DFT results

With r²SCAN, we obtain for PdAs₂ [C2/c] (temperature: 300 K) an intragrain lattice thermal conductivity along a for a grain size of 100 nm of 6.6 W/(m K), a b-axis lattice thermal conductivity of a single 100 nm grain of 12 W/(m K) and a c-axis κph within one 100 nm crystallite of 14 W/(m K).

With r²SCAN+rVV10, we obtain for SnS₂ [R3̄m] (temperature: 300 K) an intragrain lattice thermal conductivity along a for a grain size of 100 nm of 9.2 W/(m K), a b-axis lattice thermal conductivity of a single 100 nm grain of 9.2 W/(m K) and a c-axis κph within one 100 nm crystallite of 0.92 W/(m K).

Calculations on Li₃FeN₂ [Ibam] (temperature: 300 K) with r²SCAN yield an intragrain lattice thermal conductivity along a for a grain size of 100 nm of 8.7 W/(m K), a b-axis lattice thermal conductivity of a single 100 nm grain of 4.8 W/(m K) and a c-axis κph within one 100 nm crystallite of 16 W/(m K).

Calculations on BaYAgTe2S [Cmcm] (at 600 K) with r²SCAN+rVV10 yield an intragrain lattice thermal conductivity along a for a grain size of 100 nm of 1.0 W/(m K), a b-axis lattice thermal conductivity of a single 100 nm grain of 0.61 W/(m K) and a c-axis κph within one 100 nm crystallite of 0.80 W/(m K).

With r²SCAN, we obtain for B6O [R-3m] (at 300 K) an intragrain lattice thermal conductivity along a for a grain size of 100 nm of 56 W/(m K), a b-axis lattice thermal conductivity of a single 100 nm grain of 56 W/(m K) and a c-axis κph within one 100 nm crystallite of 40 W/(m K).

With r²SCAN, we obtain for La2CuZnAs2O2 [P-4m2] (at 300 K) (remark: metallic, and in good metals electrons carry most of the heat; the lattice part leaves out scattering by electrons, so may be too high) an intragrain lattice thermal conductivity along a for a grain size of 100 nm of 4.8 W/(m K), a b-axis lattice thermal conductivity of a single 100 nm grain of 4.8 W/(m K) and a c-axis κph within one 100 nm crystallite of 1.1 W/(m K).

Calculations on monoclinic CoGe [C2/m] (at 600 K) with r²SCAN (remark: metallic, and in good metals electrons carry most of the heat; by r2SCAN, their part is 49 W/(m K) at 300 K; the lattice part leaves out scattering by electrons, so may be too high) yield an intragrain lattice thermal conductivity along a for a grain size of 100 nm of 1.6 W/(m K), a b-axis lattice thermal conductivity of a single 100 nm grain of 2.5 W/(m K) and a c-axis κph within one 100 nm crystallite of 2.2 W/(m K).

With r²SCAN, we obtain for Na4SiO4 [P-1] (at 600 K) an intragrain lattice thermal conductivity along a for a grain size of 100 nm of 1.7 W/(m K), a b-axis lattice thermal conductivity of a single 100 nm grain of 1.6 W/(m K) and a c-axis κph within one 100 nm crystallite of 1.7 W/(m K).

With r²SCAN, we obtain for Dy₃NiGaSe₇ [P6₃] (temperature: 600 K) an intragrain lattice thermal conductivity along a for a grain size of 100 nm of 0.48 W/(m K), a b-axis lattice thermal conductivity of a single 100 nm grain of 0.48 W/(m K) and a c-axis κph within one 100 nm crystallite of 0.64 W/(m K).

Calculations on BaCa₂SbP [P4mm] (temperature: 300 K) with r²SCAN+rVV10 yield an intragrain lattice thermal conductivity along a for a grain size of 100 nm of 2.3 W/(m K), a b-axis lattice thermal conductivity of a single 100 nm grain of 2.3 W/(m K) and a c-axis κph within one 100 nm crystallite of 0.83 W/(m K).

Calculations on SrMgSe2 [R-3m] (at 600 K) with r²SCAN+rVV10 yield an intragrain lattice thermal conductivity along a for a grain size of 100 nm of 1.5 W/(m K), a b-axis lattice thermal conductivity of a single 100 nm grain of 1.5 W/(m K) and a c-axis κph within one 100 nm crystallite of 1.9 W/(m K).

With r²SCAN+rVV10, we obtain for BaAgScSe₃ [Cmcm] (temperature: 300 K) an intragrain lattice thermal conductivity along a for a grain size of 100 nm of 1.6 W/(m K), a b-axis lattice thermal conductivity of a single 100 nm grain of 0.82 W/(m K) and a c-axis κph within one 100 nm crystallite of 1.1 W/(m K).

With r²SCAN, we obtain for Li₇NbO₆ [R3] (temperature: 300 K) an intragrain lattice thermal conductivity along a for a grain size of 100 nm of 2.7 W/(m K), a b-axis lattice thermal conductivity of a single 100 nm grain of 2.7 W/(m K) and a c-axis κph within one 100 nm crystallite of 3.8 W/(m K).

With r²SCAN, we obtain for Ba₃Mg₂Cu₂P₄ [P3̄m1] (temperature: 300 K) an intragrain lattice thermal conductivity along a for a grain size of 100 nm of 2.3 W/(m K), a b-axis lattice thermal conductivity of a single 100 nm grain of 2.3 W/(m K) and a c-axis κph within one 100 nm crystallite of 1.4 W/(m K).

With r²SCAN, we obtain for alpha-MoGe₂ (temperature: 600 K) (remark: metallic, and in good metals electrons carry most of the heat; the lattice part leaves out scattering by electrons, so may be too high) an intragrain lattice thermal conductivity along a for a grain size of 100 nm of 6.1 W/(m K), a b-axis lattice thermal conductivity of a single 100 nm grain of 6.7 W/(m K) and a c-axis κph within one 100 nm crystallite of 5.6 W/(m K).

With r²SCAN+rVV10, we obtain for BaGa₂GeSe₆ [P1] (temperature: 300 K) an intragrain lattice thermal conductivity along a for a grain size of 100 nm of 0.66 W/(m K), a b-axis lattice thermal conductivity of a single 100 nm grain of 0.68 W/(m K) and a c-axis κph within one 100 nm crystallite of 0.63 W/(m K).

With r²SCAN, we obtain for Zn₃BeS₄ [I4̄2m] (temperature: 600 K) an intragrain lattice thermal conductivity along a for a grain size of 100 nm of 4.0 W/(m K), a b-axis lattice thermal conductivity of a single 100 nm grain of 4.0 W/(m K) and a c-axis κph within one 100 nm crystallite of 3.7 W/(m K).

With r²SCAN, we obtain for wulfenite (PbMoO₄) (temperature: 300 K) an intragrain lattice thermal conductivity along a for a grain size of 100 nm of 1.3 W/(m K), a b-axis lattice thermal conductivity of a single 100 nm grain of 1.3 W/(m K) and a c-axis κph within one 100 nm crystallite of 1.1 W/(m K).

With r²SCAN, we obtain for MgPtO3 [R3c] (at 300 K) an intragrain lattice thermal conductivity along a for a grain size of 100 nm of 16 W/(m K), a b-axis lattice thermal conductivity of a single 100 nm grain of 16 W/(m K) and a c-axis κph within one 100 nm crystallite of 19 W/(m K).

With r²SCAN+rVV10, we obtain for AlTe [P6₃/mmc] (temperature: 600 K) an intragrain lattice thermal conductivity along a for a grain size of 100 nm of 6.5 W/(m K), a b-axis lattice thermal conductivity of a single 100 nm grain of 6.5 W/(m K) and a c-axis κph within one 100 nm crystallite of 0.50 W/(m K).

Calculations on NaTiF4 [Pbcn] (at 300 K) with r²SCAN+U yield an intragrain lattice thermal conductivity along a for a grain size of 100 nm of 2.2 W/(m K), a b-axis lattice thermal conductivity of a single 100 nm grain of 2.7 W/(m K) and a c-axis κph within one 100 nm crystallite of 1.4 W/(m K).

Calculations on ordered LaTe₂Se₀.₅S₀.₅ [Amm2] (temperature: 300 K) with r²SCAN+rVV10 (remark: metallic, and in good metals electrons carry most of the heat; the lattice part leaves out scattering by electrons, so may be too high) yield an intragrain lattice thermal conductivity along a for a grain size of 100 nm of 4.2 W/(m K), a b-axis lattice thermal conductivity of a single 100 nm grain of 3.8 W/(m K) and a c-axis κph within one 100 nm crystallite of 0.35 W/(m K).

With r²SCAN, we obtain for TlSc₃(BO₃)₄ [R32] (temperature: 300 K) an intragrain lattice thermal conductivity along a for a grain size of 100 nm of 2.5 W/(m K), a b-axis lattice thermal conductivity of a single 100 nm grain of 2.5 W/(m K) and a c-axis κph within one 100 nm crystallite of 3.0 W/(m K).

Calculations on delafossite LuAgO₂ (temperature: 300 K) with r²SCAN yield an intragrain lattice thermal conductivity along a for a grain size of 100 nm of 7.1 W/(m K), a b-axis lattice thermal conductivity of a single 100 nm grain of 7.1 W/(m K) and a c-axis κph within one 100 nm crystallite of 8.2 W/(m K).

With r²SCAN, we obtain for ZnO [P3m1] (temperature: 300 K) an intragrain lattice thermal conductivity along a for a grain size of 100 nm of 20 W/(m K), a b-axis lattice thermal conductivity of a single 100 nm grain of 20 W/(m K) and a c-axis κph within one 100 nm crystallite of 17 W/(m K).

Calculations on Ho₂Te₄O₁₁ [C2/c] (temperature: 600 K) with r²SCAN yield an intragrain lattice thermal conductivity along a for a grain size of 100 nm of 1.7 W/(m K), a b-axis lattice thermal conductivity of a single 100 nm grain of 1.3 W/(m K) and a c-axis κph within one 100 nm crystallite of 1.2 W/(m K).

With r²SCAN, we obtain for MoN₂ [P6̄m2] (temperature: 600 K) an intragrain lattice thermal conductivity along a for a grain size of 100 nm of 35 W/(m K), a b-axis lattice thermal conductivity of a single 100 nm grain of 35 W/(m K) and a c-axis κph within one 100 nm crystallite of 32 W/(m K).

With r²SCAN+U, we obtain for Mg14ZnCoO16 [P4/mmm] (at 600 K) an intragrain lattice thermal conductivity along a for a grain size of 100 nm of 7.4 W/(m K), a b-axis lattice thermal conductivity of a single 100 nm grain of 7.4 W/(m K) and a c-axis κph within one 100 nm crystallite of 8.0 W/(m K).

With r²SCAN, we obtain for La₄Si₂O₇S₃ [I4₁/amd] (temperature: 300 K) an intragrain lattice thermal conductivity along a for a grain size of 100 nm of 1.5 W/(m K), a b-axis lattice thermal conductivity of a single 100 nm grain of 1.5 W/(m K) and a c-axis κph within one 100 nm crystallite of 1.1 W/(m K).

With r²SCAN, we obtain for ZrNF [P2₁/c] (temperature: 300 K) an intragrain lattice thermal conductivity along a for a grain size of 100 nm of 3.3 W/(m K), a b-axis lattice thermal conductivity of a single 100 nm grain of 6.4 W/(m K) and a c-axis κph within one 100 nm crystallite of 7.7 W/(m K).

Calculations on LaUO₂Cl₂ [P4mm] (temperature: 600 K) with r²SCAN+U yield an intragrain lattice thermal conductivity along a for a grain size of 100 nm of 2.1 W/(m K), a b-axis lattice thermal conductivity of a single 100 nm grain of 2.1 W/(m K) and a c-axis κph within one 100 nm crystallite of 0.73 W/(m K).

With r²SCAN+rVV10, we obtain for KSnSb [P6₃mc] (temperature: 300 K) an intragrain lattice thermal conductivity along a for a grain size of 100 nm of 1.7 W/(m K), a b-axis lattice thermal conductivity of a single 100 nm grain of 1.7 W/(m K) and a c-axis κph within one 100 nm crystallite of 1.2 W/(m K).